Simulation summary

At the r2SCAN level, arsenic-site tin (site 2 of 2) in Al8P3As2Sb3 (P3m1, no. 156) (sublattice concentration 1/6) (remark: doubtful) shows a cell spin magnetic moment of 0.181 Bohr magnetons and a maximum spin magnetic moment on a single atom of 0.034 Bohr magnetons.
At the PBEsol level, oxygen-site fluorine (site 2 of 3) in Ta2O5 (C2/m, no. 12) (sublattice concentration 1/20) shows a cell parameter a of 8.432 Å, a unit cell dimension b of 6.870 Å, a unit-cell parameter c of 5.515 Å, a mean dopant-site bond length (CN = 2) of 2.050 Å and a per-atom volume change ΔV/V0 of -1.905 %.
According to PBE, the (010) surface of YIn2GaN4 (Cm, no. 8) (5.4-Å-thick slab) has a calculated electronic band gap of 0.5 eV.
According to rigid-ion Morse (force field), GeSiO4 (I41md, no. 109) has an average volume per atom of 9 Å³ per atom.
According to PBEsol, the (11-20) surface of TiMoN2 (P-6m2, no. 187) (5.2-Å-thick slab) has a D(E) averaged from about 0.2 eV below to about 0.2 eV above EF of 0.677 states/eV per atom.
At the PBEsol level, the (0001) surface of Li3Bi (P63/mmc, no. 194) (8.5-Å-thick slab) (remark: doubtful: it includes the strain energy of another functional's geometry) shows a surface energy γ of 0.4 J/m2.
At the r2SCAN level, copper-site zinc (site 2 of 3) in η2-AlCu (6.67% Zn doping) shows a cell parameter a of 11.99 Å, a unit cell dimension b of 4.077 Å, a unit-cell parameter c of 6.891 Å, a mean dopant-site bond length (CN = 11) of 2.614 Å and a per-atom volume change ΔV/V0 of 0.912 %.
According to MEAM (force field), MnFeNi2 (I-4m2, no. 119) has an average volume per atom of 12 Å³ per atom.
According to PBE+U, a neutral native scandium interstitial in half-Heusler ScNiSb (supercell size: 24 atoms) (remark: doubtful: the moment doesn't fit the electron count, so bands are partly filled on this k-mesh) has a cell spin magnetic moment of 0.778 Bohr magnetons and a maximum spin magnetic moment on a single atom of 0.192 Bohr magnetons.
At the PBEsol level, the (110) surface of RhNiAl2 (P4/mmm, no. 123) (6.2-Å-thick slab) shows an electron work function of 4.8 eV.
At the LDA level, a neutral Mg vacancy in MgZnO2 (R-3m) (28-atom cell, from the pure elements) shows an energy of formation of 7.5 eV.
According to LDA, zinc-site aluminum (site 2 of 3) in Zn5Ga (P-6m2, no. 187) (20% Al doping) has a D(E) averaged from about 0.4 eV below to about 0.4 eV above EF of 0.307 states/eV per atom.
According to WC, Ti2TaNbAl12 (Pmmm) has a D(E) averaged from about 0.4 eV below to about 0.4 eV above EF of 0.313 states/eV per atom.
According to optB86b-vdW, neutral antisite iron on the cobalt sublattice in Fe7Co (Im-3m, no. 229) (32-atom host supercell, Fe-rich regime) (remark: doubtful: it includes the strain energy of another functional's geometry) has an energy of formation of 0.1 eV.
According to HSE06, a neutral O vacancy in a sheet of MgTiO3 (30-atom cell) (remark: doubtful) has a conduction band minimum below the vacuum level of 2.9 eV.
According to vdW-DF-C09, NbWMo2S8 (P1, no. 1) (remark: doubtful) has a D(E) averaged from about 0.4 eV below to about 0.4 eV above EF of 0.243 states/eV per atom.